4H-silicon carbide in P6_3mc, zinc substituting for silicon (Zn(Si)), 4H polytype, charge 0, spin 1, on the hexagonal site of Si, about Cs symmetry, nucleus: C with 4 Si at 1.89 to 1.90 Å, 5.43 Å from the atom with the most spin, mean of 2 alike by DD-PBE0 on HSE06 geometries => isotropic ¹³C hyperfine coupling a 4.30 MHz, axial ¹³C hyperfine coupling b (A∥ = a + 2b) 4.24 MHz, net spin on the atom (in its Voronoi cell) 0.074 electrons